Formula; System; Theory; Remark; Nuclear quadrupole coupling constant C_Q of ¹⁷O [MHz]
amorphous InGaZnO4 with a low mass density of 4.75 g cm⁻³; "O atom (bonded to 2 In and 2 Zn; 3.54 Å from the defect) at an O vacancy holding one H (charge -1; as H on metal; the missing O was bonded to 1 In, 1 Ga and 1 Zn; nearest metals In at 1.7 Å, Zn at 1.8 Å, Ga at 2.3 Å, In at 3.7 Å and In at 4.2 Å)"; LAK on r²SCAN geometries; "such values missed their lab check; a learned potential made the glass; metals trap two of the electrons, and in HSE06 such forms are almost never as stable as charge +1; the sign means little, as η is near 1"; 1.77